Computed values

formula & symmetry & system & theory & G_0W_0(r²SCAN) QP spectral weight Z at the Fermi energy & band narrowing at E$_F$ from r2SCAN to G0W0 [%] & r2SCAN+G0W0 occupied QP bandwidth [eV] \\
\hline
CuPdHf & I4mm, no. 107 & start: r²SCAN & G₀W₀@r2SCAN & 0.72 & -5 & 8.48 \\
Zr$_4$MgN$_5$ & I4/m, no. 87 & start: r²SCAN & G₀W₀@r2SCAN & 0.73 & -3 & 7.86 \\
double perovskite OsCaBa$_2$O$_6$ & - & start: r²SCAN & G₀W₀@r2SCAN & 0.45 & 4 & 0.83 \\
PbSc$_3$C & Pm$\bar{3}$m, no. 221 & start: r²SCAN & G₀W₀@r2SCAN & 0.66 & 0.00 & 5.02 \\